Simulation summary

[r²SCAN+rVV10 with HSE06 band edges] monoclinic InCdAgSe3 in Cm, No. 8, tin-for-indium substitution: (1+/0) thermodynamic transition level above the valence band edge = 0.73 eV, donor ionization energy (1+/0) = 0.01 eV
[HSE] orthorhombic yttrium metaborate in Ibam, No. 72, beryllium-for-boron substitution, at (0.5, 0, 0.25) on the 4b Wyckoff position (remark: further charges may be stable): acceptor ionization energy (0/1-) = 0.67 eV, (0/1-) thermodynamic transition level below the conduction band edge = 6.26 eV
[HSE] triclinic ZrMg4N4 in P-1, No. 2, lithium-for-magnesium substitution, Wyck. 2i, x/a = 0.24, y/b = 1.0, z/c = 0.08 (remark: further charges may be stable): acceptor ionization energy (0/1-) = 0.61 eV, (0/1-) thermodynamic transition level below the conduction band edge = 1.80 eV
[HSE] BaZnSnS4 in Fdd2, S vacancy, site 16b at 0.13 0.46 0.88 (remark: further charges may be stable): (2+/0) thermodynamic transition level above the valence band edge = 1.02 eV, (2+/0) thermodynamic transition level below the conduction band edge = 2.40 eV